## beta-Ga2O3 (C2/m), point defect P_O, O site with Ga coordination number 4 and average bond distance 2.01 Å, supercell moment 0 μB for charge +5, 1 μB for charge +4
DFT-r2SCAN results
remark: it has rearranged away from the named sites; the same atoms are lower as another defect; one charge is never the lowest (negative U); an unsure charge correction; the host also self-traps holes; from an extrapolated curve; such barriers missed their lab check, and real ones can be far lower
Marcus barrier for hole capture in charge state +4: 0.00 eV

## 4H-SiC (P63mc), F on C's site next to a vacancy of C, on the hexagonal site of C and the quasi-cubic site of C, net spin 1 μB at charge +2 and 0 μB at charge +1, in a metastable form at charge +2
DFT-r2SCAN results
remark: it has rearranged away from the named sites; such barriers missed their lab check, and real ones can be far lower
activation barrier for capture of an electron at charge +2, Marcus model: 1.28 eV
ΔEb for hole capture, q = +1 (classical, from potential energy curves along the configuration coordinate): 0.01 eV
Marcus barrier for hole capture in charge state +1: 0.01 eV

## α-Al2O3 (R-3c), point defect W_i, total magnetic moment 1 μB for q = +5 and 0 μB for q = +4
DFT-r2SCAN results
remark: one charge is never the lowest (negative U); the same atoms are lower as another defect; it has rearranged away from the named sites; a lower electronic state was found; an unsure charge correction; one vibration describes it poorly; such barriers missed their lab check, and real ones can be far lower
activation barrier for capture of an electron at charge +5, Marcus model: 1.69 eV
ΔEb for hole capture, q = +4 (classical, from potential energy curves along the configuration coordinate): 0.01 eV
Marcus barrier for hole capture in charge state +4: 0.00 eV

## polar orthorhombic HfO2 (Pca21), point defect In_Hf, total magnetic moment 1 μB for q = -2 and 0 μB for q = -3
DFT-r2SCAN results
remark: one charge is never the lowest (negative U); the same atoms are lower as another defect; one vibration describes it poorly; from an extrapolated curve; such barriers missed their lab check, and real ones can be far lower
activation barrier for capture of an electron at charge -2, Marcus model: 0.16 eV
Marcus barrier for hole capture in charge state -3: 1.76 eV

## Si, Ge_Si–Se_Si, total magnetic moment 1 μB for q = +1 and 0 μB for q = 0
HISS results
remark: such barriers missed their lab check, and real ones can be far lower
activation barrier for capture of an electron at charge +1, Marcus model: 0.51 eV

## HfZrO4 (Pc), vacancy of O next to interstitial H, on the O site with 1 Hf + 2 Zr neighbours at a mean 2.11 Å, net spin 0 μB at charge +1 and 1 μB at charge 0
DD-r2SCAN results
remark: one charge is never the lowest (negative U); such barriers missed their lab check, and real ones can be far lower
activation barrier for capture of an electron at charge +1, Marcus model: 0.00 eV

## monoclinic ZrO2 (P21/c), Ni on Zr's site, net spin 2 μB at charge 0 and 1 μB at charge -1
HISS results
remark: the same atoms are lower as another defect; a lower electronic state was found; such barriers missed their lab check, and real ones can be far lower
activation barrier for capture of an electron at charge 0, Marcus model: 1.50 eV